Simulation summary

Task: estimate the rev-vdW-DF2 with HSE06 band edges result for Ar at an interstitial site (Ar(i)) in zincblende aluminum antimonide (atoms exchanged with reservoirs of the pure elements) (remark: a lower state may be missing; not checked against measurements).
Answer: formation energy with Fermi level in mid gap 2.87 eV and most stable charge with Fermi level in mid gap 0.00 e

Q: What does HSE06 give for the Sc-Hf pair (Sc(Al)–Hf(Al)) in wurtzite aluminum nitride in P63mc (q = 0, S = 1/2, approximately C1 symmetry)?
A: The net spin on all the Al atoms is 0.16 electrons, the net spin on all the Hf atoms is 0.27 electrons, the net spin on all the N atoms is 0.26 electrons and the net spin on all the Sc atoms is 0.31 electrons.